- the aqueous equilibrium [CdF(H2O)5]⁺ + F⁻ ⇌ [CdF2(H2O)4] + H2O: LC-ωPBE-D3(BJ)/SMD//B3LYP-D4 with no outer waters (remark: the same calculation in ωB97M-V/SMD missed its lab check; the method's mean absolute error on like measurements is 8.8 log units) decadic logarithm of the complexation constant at 25 °C 8.7